Computed values

Task: estimate the GGA-PBEsol result for O substituting for Se (site 1 of 2) in Pb7S2Se3Te2 in P-1 (1 in 6).
Answer: substitution energy -0.28 eV

Q: What does PET-MAD-S 1.6 (machine-learned potential) give for a Ga dopant on a Ge site (GaGe) (site 3 of 3) in Ge3Si in Pmc2_1 (sublattice concentration 1/24)?
A: The substitution energy is -0.04 eV.

Q: What does r²SCAN give for a Pt dopant on a Te site (PtTe) in beta-gallium monotelluride (sublattice concentration 1/16) (remark: doubtful: it includes the strain energy of another functional's geometry)?
A: The substitution energy is 1.50 eV.

Q: What does GGA-PBEsol give for Zr substituting for Ca in Ca2AgCu3Sn4 in C222 (1 in 6) (remark: doubtful)?
A: The substitution energy is 1.37 eV.

Task: estimate the rev-vdW-DF2 result for an Al dopant on a Si site (AlSi) in Hf4SiN2 in Cmcm (sublattice concentration 1/4) (remark: doubtful: it includes the strain energy of another functional's geometry).
Answer: substitution energy 1.03 eV

Task: estimate the PET-MAD-S 1.6 (machine-learned potential) result for a vanadium dopant on a Nb site in Nb4O5 in P4_2/nmc (sublattice concentration 1/16).
Answer: substitution energy 0.67 eV

Task: estimate the GGA-PBEsol result for Te substituting for P (6-fold site) in In2PSb in P-1 (1 in 9).
Answer: substitution energy -0.37 eV

Task: estimate the TM result for a Pb dopant on an In site (PbIn) in In3Pd3Mg in R-3m (sublattice concentration 1/12) (remark: doubtful: it includes the strain energy of another functional's geometry).
Answer: substitution energy 0.81 eV